Calculated properties

Al9CrO18B2 in P1; r²SCAN+U shifted to the HSE06 gap; refractive index at 589 nm (nearly perpendicular to the ab plane) 1.60; refractive index at 589 nm (at 11° from b) 1.61; refractive index at 589 nm (at 14° from a) 1.63
C15H20O2 in Cc; r²SCAN+rVV10 shifted to the HSE06 gap; refractive index at 589 nm (at 39° from c) 1.59; refractive index at 589 nm (at 17° from a) 1.69; refractive index at 589 nm (along b) 1.73
HfGaSbO6 in P42nm; r²SCAN shifted to the HSE06 gap; refractive index at 589 nm (across c) 1.96; refractive index at 589 nm (along c) 2.06
LuCaIO6 in P-31c; r²SCAN shifted to the HSE06 gap; refractive index at 589 nm (across c) 1.87; refractive index at 589 nm (along c) 1.79
BiFrPo2 in R-3m; r²SCAN+rVV10 shifted to the HSE06 gap; refractive index at 589 nm (across c) 4.78; refractive index at 589 nm (along c) 4.41
CaMg14CrO16 in Pmmm; r²SCAN+U shifted to the HSE06 gap; refractive index at 589 nm (along a) 1.85; refractive index at 589 nm (along b) 1.72; refractive index at 589 nm (along c) 1.72
Nb2SrBa3O9 in P63/m; r²SCAN shifted to the HSE06 gap; refractive index at 589 nm (across c) 2.03; refractive index at 589 nm (along c) 1.95
V2Ca2SrO8 in R-3; r²SCAN shifted to the HSE06 gap; refractive index at 589 nm (across c) 2.01; refractive index at 589 nm (along c) 2.04
Cs2ZrBr2F4 in I4/mmm; r²SCAN+rVV10 shifted to the HSE06 gap; refractive index at 589 nm (across c) 1.64; refractive index at 589 nm (along c) 1.75
Sr3Ga2ZrO8 in P-3m1; r²SCAN shifted to the HSE06 gap; refractive index at 589 nm (across c) 1.87; refractive index at 589 nm (along c) 1.94
C19H15N3O2 in P-1; r²SCAN+rVV10 shifted to the HSE06 gap; refractive index at 589 nm (at 44° from a) 1.66; refractive index at 589 nm (at 51° from b) 2.13; refractive index at 589 nm (at 32° from c) 2.26
PuTl2Cl6 in C2/m; r²SCAN+rVV10 shifted to the HSE06 gap; refractive index at 589 nm (along b) 1.99; refractive index at 589 nm (at 8° from a) 2.00; refractive index at 589 nm (nearly perpendicular to the ab plane) 2.06
CsRbCu2Se2 in P21/m; r²SCAN+rVV10 shifted to the HSE06 gap; refractive index at 589 nm (along c) 1.90; refractive index at 589 nm (perpendicular to the bc plane) 2.19; refractive index at 589 nm (along b) 2.57
MgK2S2 in Ibam; r²SCAN+rVV10 shifted to the HSE06 gap; refractive index at 589 nm (along a) 1.90; refractive index at 589 nm (along b) 1.88; refractive index at 589 nm (along c) 1.91
Bi2ScRb3 in Ibam; r²SCAN+rVV10 shifted to the HSE06 gap; refractive index at 589 nm (along a) 3.44; refractive index at 589 nm (along b) 3.41; refractive index at 589 nm (along c) 3.09
α-ADN (N4H4O4); r²SCAN+rVV10 shifted to the HSE06 gap; refractive index at 589 nm (along b) 1.56; refractive index at 589 nm (at 25° from c) 1.79; refractive index at 589 nm (at 15° from a) 1.97